We ran ωB97X-D3(BJ) on the transition state for gas-phase oxidative addition of CH3CH2I to Pt(CH3)2(CO) to give Pt(C2H5)(CH3)2I(CO) (reaction path with spin multiplicity 1) and found that its magnitude of the imaginary frequency is 294 cm-1 and its total Hirshfeld charge on the first reactant's atoms is -0.07 e.
We ran HISS on Ge on Si's site next to interstitial C in diamond cubic Si (Fd-3m) (net spin 1 μB at charge +1 and 0 μB at charge 0) (remark: such barriers missed their lab check, and real ones can be far lower) and found that its classical capture barrier from the configuration-coordinate curves (electron capture at charge +1) is 1.08 eV, its Marcus capture barrier (electron capture at charge +1) is 1.08 eV, its classical capture barrier from the configuration-coordinate curves (hole capture at charge 0) is 0.33 eV and its Marcus capture barrier (hole capture at charge 0) is 0.25 eV.
We ran r2SCAN+rVV10 on the band of the bend of CH bonded to two C and Ru (mixed with the Si-O stretch of OH bonded to Ru and Si; the 5th highest in wavenumber of 5 such; 6 modes per cell) at the reacting site after the step O-H* + RuCp2 → O-Ru(C5H5)* + CpH on Q³ α-cristobalite SiO2(101) surface (4.9 SiOH nm⁻²) (1.6 nm² surface cell) (remark: the product may have lower forms) and found that its share of the named motion in the band is 72 %.
When an added O atom (bonded to 1 H at 0.96 Å and 1 Si at 1.64 Å with an angle of 119°; 0.6 Å into the amorphous SiO2 from the interface) at a Si dangling bond (backed by two Si and one Ge, a model of the Pb1 centre) with added OH (charge 0; 0.2 Å into the amorphous SiO2 from the interface) in a stack of SiO2 on Si0.75Ge0.25(001) strained to Si is calculated with r2SCAN ΔSCF on HSE06 geometries (remark: atoms' shifts narrowly missed their lab check; one small model of the interface; the alloy is an ordered stand-in), the core-level O 1s binding-energy shift (relative to the mean line inside the amorphous SiO2 without the defect) is -1.50 eV.